HSE06 ΔSCF on r2SCAN+rVV10 geometries predicts that a C atom (in C4H12N2Sn, which has no bond to the surface; bonded to 3 H and N; one of 4 alike) of reacted Sn(NMe2)4 (split into C7H21N3Sn (with CH3 from the slab, with no bond to the surface) and C2H6N (on Si)) on CH3-functionalized α-cristobalite SiO2(101) with 4.9 Si–CH3 sites/nm² (coverage 0.61 per nm²) (remark: not checked against measurements; other products may be lower) has a core-level C 1s binding-energy shift (relative to C bonded to 3 H and N in gaseous Sn(NMe2)4) of -0.96 eV.
r2SCAN ΔSCF on r2SCAN+rVV10 geometries gives a C atom (bonded to 2 O and C) of intact adsorbed EtCOOH on clean NiAl(110) (coverage 1.08 per nm²) (remark: not checked against measurements) a core-level C 1s binding-energy shift (relative to C bonded to 2 O and C in gaseous EtCOOH, after adding the adsorbate-free surface's work function) of -2.36 eV, an initial-state part of the C 1s shift (relative to C bonded to 2 O and C in gaseous EtCOOH, after adding the adsorbate-free surface's work function) of 2.11 eV and a final-state (screening) part of the C 1s shift (relative to C bonded to 2 O and C in gaseous EtCOOH, after adding the adsorbate-free surface's work function) of -4.47 eV.
PBEsol ΔSCF on r2SCAN+rVV10 geometries predicts that a C atom (in C5H5Mg; bonded to H, 2 C and Mg; one of 3 alike) of reacted MgCp2 (split into C5H5Mg (on O and Zn) and C5H5 (on In)) on bare amorphous InGaZnO4 (coverage 0.86 per nm²) (remark: not checked against measurements; one small patch, and a learned potential made the glass; other products may be lower) has a core-level C 1s binding-energy shift (relative to C bonded to H, 2 C and Mg in gaseous MgCp2) of 0.06 eV.
PBEsol ΔSCF on r2SCAN+rVV10 geometries gives a C atom (in C11H24HfN3, which has no bond to the surface; bonded to 3 H and N; 7.1 Å above the adsorbate-free surface's top heavy atom; one of 5 alike) of reacted HfCp(NMe2)3 (turned into C11H24HfN3 (with H from the slab, with no bond to the surface)) on Ru(0001), with a full layer of H in fcc hollows (coverage 0.99 per nm²) (remark: not checked against measurements; other products may be lower; the hole is probably overscreened in this small cell; a charge-transfer final state, so the main line may lie higher) a core-level C 1s binding-energy shift (relative to C bonded to 3 H and N in gaseous HfCp(NMe2)3, after adding the adsorbate-free surface's work function) of 1.42 eV.
PBEsol ΔSCF on r2SCAN+rVV10 geometries gives a C atom (in a molecule with no bond to the surface; bonded to H, O and 2 C) of intact adsorbed iPrOH on hydroxyl-terminated α-Al2O3(0001) at a bridging OH coverage of 15.3 nm⁻² (coverage 0.73 per nm²) (remark: not checked against measurements) a core-level C 1s binding-energy shift (relative to C bonded to H, O and 2 C in gaseous iPrOH) of -1.11 eV.
r2SCAN ΔSCF on r2SCAN+rVV10 geometries predicts that a C atom (in C5H13O2Si; bonded to 3 H and O; 3.2 Å above the adsorbate-free surface's top heavy atom) of the adsorbed product of the step N-H* + Si(nPr)(OMe)3 → N-Si(nPr)(OMe)2* + MeOH on β-Si3N4 (0001) facet functionalized with NH2 at 6.0/nm² and NH at 6.0/nm² (coverage 0.67 per nm²) (remark: not checked against measurements; the product may have lower forms) has a core-level C 1s binding-energy shift (relative to C bonded to 3 H and O in gaseous Si(nPr)(OMe)3) of -1.10 eV, an initial-state part of the C 1s shift (relative to C bonded to 3 H and O in gaseous Si(nPr)(OMe)3) of -0.22 eV and a final-state (screening) part of the C 1s shift (relative to C bonded to 3 H and O in gaseous Si(nPr)(OMe)3) of -0.88 eV.
PBEsol ΔSCF on r2SCAN+rVV10 geometries gives a C atom (in C5H5; bonded to H and 2 C, and to W of the surface; C-C 1.47 to 1.48 Å, C-surface W 2.37 Å; one of 2 alike) of the adsorbed product of the step RuCp2 → Ru(C5H5)* + C5H5* on clean W(110) (coverage 0.88 per nm²) (remark: not checked against measurements; the product may have lower forms) a core-level C 1s binding-energy shift (relative to C bonded to H, 2 C and Ru in gaseous RuCp2, after adding the adsorbate-free surface's work function) of -0.98 eV.
PBEsol ΔSCF on r2SCAN+rVV10 geometries predicts that a C atom (in C12H27HfO3; bonded to 3 H and C; one of 9 alike) of the adsorbed product of the step O-H* + Hf(OtBu)4 → O-Hf(OtBu)3* + tBuOH on hydroxylated monoclinic HfO2(-111), with 2.3 terminal OH and 2.3 bridging OH per nm² (coverage 0.76 per nm²) (remark: not checked against measurements; the product may have lower forms) has a core-level C 1s binding-energy shift (relative to C bonded to 3 H and C in gaseous Hf(OtBu)4) of 0.13 eV.
HSE06 ΔSCF predicts that a C atom (bonded to 1 F at 1.43 Å and 3 Si at 1.88 to 1.90 Å; bonded to the added F; 0.8 Å into the 4H-SiC from the interface at the C face (000-1) of 4H-SiC) at a C dangling bond (backed by three Si) with added F (charge -2; 0.1 Å into the 4H-SiC from the interface at the C face (000-1) of 4H-SiC) in a stack of atomistic model 3 of SiO2 on the basal planes of 4H-SiC (remark: atoms' shifts narrowly missed their lab check; one small model of the interface) has a core-level C 1s binding-energy shift (relative to the mean line inside the 4H-SiC without the defect) of 1.10 eV.
PBEsol ΔSCF on r2SCAN+rVV10 geometries predicts that a C atom (bonded to F and 2 C, and to Co of the surface) of intact adsorbed hexafluorobutadiene on clean Co(0001) (coverage 1.19 per nm²) (remark: not checked against measurements) has a core-level C 1s binding-energy shift (relative to C bonded to 2 C and F in gaseous C4F6, after adding the adsorbate-free surface's work function) of -2.73 eV.
HSE06 ΔSCF on r2SCAN+rVV10 geometries predicts that a C atom (in C2H5O2; bonded to 3 H and C) of reacted acetic acid (turned into C2H5O2 (with H from the slab, on Si)) on H/Si(111) (1 ML, one H on each top Si) (coverage 0.87 per nm²) (remark: not checked against measurements; other products may be lower) has a core-level C 1s binding-energy shift (relative to C bonded to 3 H and C in gaseous AcOH) of -1.56 eV.
r2SCAN ΔSCF on r2SCAN+rVV10 geometries predicts that a C atom (bonded to N and 2 C; C-N 1.35 Å, C-C 1.39 to 1.41 Å) of intact adsorbed benzotriazole on Ir(111) slab with a p(2×2) array of O adatoms in threefold fcc positions (¼ monolayer) (coverage 0.98 per nm²) (remark: not checked against measurements) has a core-level C 1s binding-energy shift (relative to C bonded to N and 2 C in gaseous benzotriazole, 1.36, 1.39 and 1.41 Å from its heavy neighbours, after adding the adsorbate-free surface's work function) of -0.29 eV, an initial-state part of the C 1s shift (relative to C bonded to N and 2 C in gaseous benzotriazole, 1.36, 1.39 and 1.41 Å from its heavy neighbours, after adding the adsorbate-free surface's work function) of 1.53 eV and a final-state (screening) part of the C 1s shift (relative to C bonded to N and 2 C in gaseous benzotriazole, 1.36, 1.39 and 1.41 Å from its heavy neighbours, after adding the adsorbate-free surface's work function) of -1.82 eV.
HSE06 ΔSCF on r2SCAN+rVV10 geometries predicts that a C atom (in C5H7O2; bonded to 3 H and C; one of 2 alike) of reacted acetylacetone (enol) (split into C5H7O2 (on Zr) and H (on O)) on hydroxylated monoclinic ZrO2(-111), with 4.5 bridging OH per nm² (coverage 0.75 per nm²) (remark: not checked against measurements; other products may be lower) has a core-level C 1s binding-energy shift (relative to C bonded to 3 H and C in gaseous Hacac, 1.49 Å from its heavy neighbour) of -1.33 eV.
PBEsol ΔSCF on r2SCAN+rVV10 geometries gives a C atom (bonded to 3 H and C; one of 3 alike) of intact adsorbed AlEt3 on clean RuAl(110) (coverage 1.00 per nm²) (remark: not checked against measurements) a core-level C 1s binding-energy shift (relative to C bonded to 3 H and C in gaseous AlEt3, after adding the adsorbate-free surface's work function) of -1.45 eV.
RPBE ΔSCF on r2SCAN+rVV10 geometries predicts that a C atom (in C2H5S; bonded to 3 H and C) of the adsorbed product of the step EtSH → SEt* + H* (EtSH dissociates at a bond to H) on bare Mo(110) (coverage 0.89 per nm²) (remark: not checked against measurements; the product may have lower forms) has a core-level C 1s binding-energy shift (relative to C bonded to 3 H and C in gaseous EtSH, after adding the adsorbate-free surface's work function) of -1.22 eV.
RPBE ΔSCF on r2SCAN+rVV10 geometries gives a C atom (bonded to 3 H and O) of intact adsorbed SiMe3(OMe) on clean (010)-oriented NiSi surface (Pnma convention, b shorter than a and c) (coverage 0.89 per nm²) (remark: not checked against measurements; the thin slab distorts; the surface is metastable, as it has a lower form) a core-level C 1s binding-energy shift (relative to C bonded to 3 H and O in gaseous SiMe3(OMe), after adding the adsorbate-free surface's work function) of -0.72 eV.
r2SCAN ΔSCF on r2SCAN+rVV10 geometries predicts that a C atom (in C3H7O; bonded to 3 H and C; C-C 1.52 Å) of reacted iPrOH (split into C3H7O (on Al) and H (on N)) on clean AlN(10-10) (coverage 1.08 per nm²) (remark: not checked against measurements; other products may be lower) has a core-level C 1s binding-energy shift (relative to C bonded to 3 H and C in gaseous iPrOH) of -1.23 eV, an initial-state part of the C 1s shift (relative to C bonded to 3 H and C in gaseous iPrOH) of -0.15 eV and a final-state (screening) part of the C 1s shift (relative to C bonded to 3 H and C in gaseous iPrOH) of -1.08 eV.
HSE06 ΔSCF on r2SCAN+rVV10 geometries predicts that a C atom (in C6H18HfN3; bonded to 3 H and N; one of 6 alike) of the adsorbed product of the step Si-H* + Hf(NMe2)4 → Si-Hf(NMe2)3* + HNMe2 on hydrogen-terminated 4H-SiC(0001) with a single Si–H bond on every outermost Si atom (coverage 1.02 per nm²) (remark: not checked against measurements; the product may have lower forms) has a core-level C 1s binding-energy shift (relative to C bonded to 3 H and N in gaseous Hf(NMe2)4) of -0.06 eV.
RPBE ΔSCF on r2SCAN+rVV10 geometries gives a C atom (bonded to O and 2 C, and to Co of the surface) of intact adsorbed hexafluoroacetylacetone (enol) on uncovered (111) face of CoSi2 with a terminal silicon–cobalt–silicon trilayer (coverage 0.91 per nm²) (remark: not checked against measurements) a core-level C 1s binding-energy shift (relative to C bonded to O and 2 C in gaseous Hhfac, 1.23, 1.43 and 1.54 Å from its heavy neighbours, after adding the adsorbate-free surface's work function) of -3.31 eV.
PBEsol ΔSCF on r2SCAN+rVV10 geometries gives a C atom (bonded to H, C and N, and to Si of the surface) of intact adsorbed pyridine on clean (001)-oriented C54 TiSi2 surface (coverage 0.64 per nm²) (remark: not checked against measurements; the thin slab distorts; the surface is metastable, as it has a lower form) a core-level C 1s binding-energy shift (relative to C bonded to H, N and C in gaseous pyridine, after adding the adsorbate-free surface's work function) of -2.51 eV.